RbGeBr₂I (P4/mmm), under 4 GPa pressure / DFT-PBE / volumetric strain -13.13 %
ZrTiSe4 (P-4m2), at 2 GPa / DFT-PBEsol / volumetric strain -2.204 %
Si₃CGe₂ (P3m1), under 2 GPa pressure / DFT-PBEsol / volumetric strain -2.065 %
In3GaTe4 (I422), at 1.5 GPa / DFT-r2SCAN / volumetric strain -5.502 %
TiMo4Cr3N8 (P3m1), at 8 GPa / DFT-r2SCAN / volumetric strain -2.143 %
PbRuP2 (R3m), at 8 GPa / DFT-PBEsol / volumetric strain -8.402 %
GaAl₂BN₄ (P6̄m2), under 2 GPa pressure / PBE+D3(BJ) / volumetric strain -5.356 %
SnSb (P6/mmm), under 3 GPa pressure / DFT-r2SCAN / volumetric strain -4.834 %
NaAgB₂Se₄ (I422), under 8 GPa pressure / DFT-PBEsol / volumetric strain -11.29 %
L10 NiFe, under 10 GPa pressure / DFT-PBE / volumetric strain -4.672 %
Ga₂Al₂B₃As₇ (I4̄m2), under 10 GPa pressure / DFT-PBEsol / volumetric strain -8.619 %
Co₃NiSi₈ (R3̄m), under 20 GPa pressure / DFT-PBE / volumetric strain -8.844 %
RuNiAl3 (I4mm), at 2.5 GPa / DFT-PBE / volumetric strain -1.492 %
Pt₂CuAl₆ (P3̄m1), under 6 GPa pressure / DFT-r2SCAN / volumetric strain -4.214 %
Ti₂NbAlC₂ (P3m1), under 6 GPa pressure / DFT-PBE / volumetric strain -3.279 %
Hf₂Nb (P3̄m1), under 4 GPa pressure / DFT-PBE / volumetric strain -3.150 %
Zr₂Ni (I4/mcm), under 4 GPa pressure / DFT-PBEsol / volumetric strain -2.893 %
PbZnSSe (P3m1), under 2 GPa pressure / DFT-PBE / volumetric strain -4.754 %
Sr₂BiNbO₆ (I4/m), under 2.5 GPa pressure / DFT-PBEsol / volumetric strain -1.834 %
Pb₃P₂As₄Cl₄ (P3m1), under 4 GPa pressure / rev-vdW-DF2 / volumetric strain -12.21 %
Li₂Be₂CTe (P4mm), under 20 GPa pressure / DFT-PBE / volumetric strain -19.88 %
ScPb₂SbO₆ (P4/mmm), under 8 GPa pressure / DFT-PBE / volumetric strain -4.928 %
CdSnSe₂ (P6̄m2), under 1.5 GPa pressure / r2SCAN+rVV10 / volumetric strain -6.573 %
CdSnO₂ (P4/nmm), under 0.5 GPa pressure / r2SCAN+D3(BJ) / volumetric strain -1.236 %
ordered In₀.₅Al₀.₅Sb (R3m), under 2 GPa pressure / DFT-PBE / volumetric strain -4.168 %
In₂GaAlSe₆ (P6̄m2), under 1.5 GPa pressure / DFT-PBEsol / volumetric strain -2.200 %
ScGa₂AlN₄ (P3m1), under 4 GPa pressure / DFT-PBE / volumetric strain -2.314 %
CdS (P63mc), at 1.5 GPa / DFT-PBE / volumetric strain -2.611 %
Na₄PNF₂ (P3m1), under 6 GPa pressure / DFT-PBE / volumetric strain -14.91 %
Sr₂RhO₄ (I4/mmm), under 10 GPa pressure / DFT-PBEsol / volumetric strain -6.003 %
TaAl₂ (P6₂22), under 8 GPa pressure / DFT-PBEsol / volumetric strain -5.196 %
ordered W₀.₃₇₅Mo₀.₆₂₅N (P6̄m2), under 8 GPa pressure / DFT-r2SCAN / volumetric strain -2.002 %